Computed values

Compound & Symmetry & Case & Functional & Remark & Result \\
\hline
gallium nitride (GaN) & - & Fe–Zn defect pair (Fe$_{\mathrm{Ga}}$–Zn$_{\mathrm{Ga}}$), charge 0, spin 2, about C1 symmetry, nucleus: N with 1 Fe at 1.95 Å and 3 Ga at 1.95 to 1.97 Å, 1.95 Å from the atom with the most spin & DD-PBE0 on HSE06 geometries & - & isotropic part of the nitrogen-14 hyperfine tensor 6.94 MHz; nitrogen-14 anisotropic hyperfine parameter (A∥ − a)/2 1.51 MHz; ¹⁴N quadrupole coupling constant e²qQ/h -0.76 MHz; Voronoi spin population of the atom 0.171 electrons \\
reaction Mo(PhEt)2* → Mo(PhEt)* + PhEt* on Mo(110) precovered with 4.6 O per nm² & - & 1.75 nm² cell, PhEt: ethylbenzene & r2SCAN+rVV10//rev-vdW-DF2 & the same calculation in rev-vdW-DF2 missed its lab check on clean surfaces' barriers; the path may rise further; only an estimate, as no saddle converged & activation energy from the adsorbed reactant 0.88 eV \\
V_GaH_2 complex near the Al$_{2}$O$_{3}$/GaN(0001) interface & - & 0.8 Å into the GaN from interface 1, the Ga face, (0001), of GaN against Al2O3 & TASK & one site in one model; shallow levels aren't counted; includes a wider rearrangement of the stack & preferred charge state in the p-type limit (Fermi level at the GaN VBM) 5 e; stable charge state at the CBM of GaN -1 e \\
baddeleyite-type hafnium oxide & - & Mg–W defect pair (Mg$_{\mathrm{Hf}}$–W$_{\mathrm{Hf}}$), charge -1, spin 1/2, about C1 symmetry, nucleus: O with 3 Hf at 2.15 to 2.26 Å and 1 W at 2.17 Å, 2.17 Å from the atom with the most spin & DFT-HSE06 & - & ¹⁷O isotropic hyperfine coupling constant -2.18 MHz; A$_{dip}$(¹⁷O) (A∥ = A$_{iso}$ + 2A_dip) -4.53 MHz; nuclear quadrupole coupling constant of ¹⁷O -2.11 MHz; asymmetry of the EFG tensor 0.14; Voronoi spin population of the atom 0.037 electrons; integrated p spin density inside the atomic PAW sphere 0.011 electrons \\
europium-doped Hf$_{0.5}$Zr$_{0.5}$O$_{2}$ in the polar Pca2_1 phase, Eu on 12.5% of cation sites with compensating V_O on 3.12% of O sites & - & stress-free, one quasi-random Hf14Zr14Eu4O62 cell & DFT-HSE06 & not checked against measurements & a 5.282 Å; b-axis length 5.096 Å; lattice parameter c 5.148 Å \\
OH-terminated α-Al$_{2}$O$_{3}$(0001) with 15.3 bridging OH nm⁻² & - & band of the symmetric Si-C stretch of CH3 bonded to Si (one mode per cell) at the reacting site before the step O-H* + O-SiMe2(NMe2)* → (O)2SiMe2* + HNMe2 (earlier: SiMe2(NMe2)2 binds at O-H and loses NMe2 as HNMe2), 1.4 nm² cell & DFT-PBEsol & - & avg. bond length (stretching bonds) 1.877 Å \\
germanium interstitial in amorphous ZrO$_{2}$ & - & charge 0, mean over cells' lowest sites & DFT-r2SCAN & a learned potential made the glass; charge or spin leaves the guest in some cells & Ge Bader charge 0.77 e; net spin moment 0.0 μ_B \\
ruthenium (Ru) & #194 & Ti-B pair (Ti on Ru's site and interstitial B), 96-site supercell, 4.51 Å apart, sharing 1 host neighbour, B beside 6 Ru & DFT-r2SCAN & - & relaxation volume change ΔV$_{rel}$ on pairing -0.2 Å^3; maximum host-atom displacement 0.14 Å; net Bader charge of titanium 1.42 e; closest Ti-Ru contact 2.56 Å; offset Δr(Ti) from the lattice site 0.05 Å; net Bader charge of boron -0.02 e \\
V2AlC & P63/mmc & Pt migration by the vacancy mechanism, on Al's site, paired with a vacancy of Al & PBEsol on r2SCAN geometries & the same calculation in r2SCAN missed its lab check; diffusion in real samples may be far faster & activation energy for diffusion including the vacancy formation energy relative to bulk aluminum 3.97 eV \\
CF$_{4}$ adsorbate on hydroxylated rutile SnO$_{2}$(110) with surface densities of 4.7 nm⁻² terminal OH and 4.7 nm⁻² bridging OH & - & coverage 0.78 per nm², intact & ωB97M-V//r2SCAN+rVV10 & not checked against measurements; depends on the slab's thickness & ΔE$_{ads}$ (negative means binding) -0.25 eV \\
amorphous oxide with a metal composition of In:Ga:Zn = 1:2:1 & - & Ga atom (with a share of the trapped electrons; neighbours O at 1.88, 1.92 and 1.98 Å; nearest metal Ga at 2.47 Å; 1.63 Å from the defect) at an O vacancy (charge 0; the missing O was bonded to 1 In and 2 Ga; nearest metals Ga at 1.6 Å, Ga at 1.6 Å, In at 2.9 Å, Ga at 3.1 Å and Zn at 3.1 Å) & HSE06 on r2SCAN geometries & such values missed their lab check; a learned potential made the glass & C_Q (e²qQ/h) of ⁷¹Ga -28.4 MHz; asymmetry η$_{Q}$ of the quadrupole coupling tensor 0.84 \\
N on O's site with added H near the interface of amorphous Al2O3 on bixbyite In2O3(001) & - & 2.5 Å into the bixbyite In2O3 from interface 1 & DFT-HSE06 & one site in one model; includes a wider rearrangement of the stack; an unsure charge correction; the passivant doesn't stay bonded at the defect; its depth differs with its charge; not checked against measurements & E$_{b}$(H) at constant q = +5 (vs. free H atom, E$_{b}$ > 0 means bound) 4.34 eV; E$_{b}$(H) at constant q = +4 (vs. free H atom, E$_{b}$ > 0 means bound) 3.13 eV; H binding energy (relative to the isolated atom, positive means bound) with the electron chemical potential at the VBM of In$_{2}$O$_{3}$ (bixbyite) 5.64 eV; binding energy relative to an isolated H atom with the Fermi level at midgap of bixbyite In$_{2}$O$_{3}$ (positive = bound) 4.04 eV \\